{"formula": "monoclinic Sc5Ge2", "sg": "C2/c", "case": "(1 1 1) face", "xc": "DFT (r2SCAN)", "remark": "on (111), with the saddle 0.44 eV below the gas", "r2SCAN activation energy for NH3 dissociation from the gas phase [eV]": 0.00}